Computed values

LAK on r2SCAN geometries predicts that an O atom (neighbours Ga at 1.94 Å (which has 5 O), Zn at 2.14 Å (5 O), In at 2.17 Å (5 O), In at 2.49 Å (3 O); 3.24 Å from the defect) at an O vacancy with one H 2.7 Å away (charge 0; as H on metal; the missing O was bonded to 1 In, 1 Ga and 1 Zn; the metals nearest to the vacant site are In at 2.0 Å, Zn at 2.1 Å, Zn at 2.3 Å, Zn at 3.1 Å and In at 3.2 Å) in amorphous InGaZnO4 (remark: not checked against measurements; a learned potential made the glass; the structure isn't a minimum in HSE06; it may ionize in a larger cell; this form is never the stable one in HSE06) has an isotropic ¹⁷O hyperfine coupling of -41.5 MHz, a principal ¹⁷O hyperfine value (smallest in size) of -34.9 MHz, a principal ¹⁷O hyperfine value (middle in size) of -35.2 MHz and a principal ¹⁷O hyperfine value (largest in size) of -54.3 MHz.